Computed values

| formula | case | theory | remark | result |
|---|---|---|---|---|
| Si(100)-(2×1), with one OH and one H on each dimer, and every OH on the same side of the row | reaction O-H* + Si2Cl6 → O-Si(SiCl3)Cl2* + HCl (first ligand exchange; SiCl3 = trichlorosilyl), 1.18 nm² cell | rev-vdW-DF2//r²SCAN+rVV10 | r2SCAN+rVV10 missed its lab check on barriers; a higher saddle may lie on the way; a lower path may exist | ΔE‡ relative to the adsorbed reactants 0.46 eV; E(TS) − E(separated reactants) -0.17 eV; back-reaction barrier from the surface-bound products 0.60 eV; overall energy barrier including desorption (largest rise from any state to a subsequent one) 0.46 eV |
| amorphous SiO₂ (4.1 F nm⁻²) | ligand transfer F* + SOCl2 → Cl* + SOFCl, which hands Cl to a top Si atom (originally bonded to 3 O and 1 F), cell area 1.45 nm² | ωB97M-V//r²SCAN+rVV10 with a CCSD(T) cluster correction | r2SCAN+rVV10 missed its lab check on barriers; one patch of a glass that a learned potential made; the surface is metastable, as it has a lower form | reaction barrier with respect to the adsorbed reactant 2.67 eV; energy of the TS referenced to the separated reactants 2.18 eV; energy barrier of the back reaction from the adsorbed products 2.07 eV; overall barrier including desorption (largest rise from any state to a later one) 2.67 eV |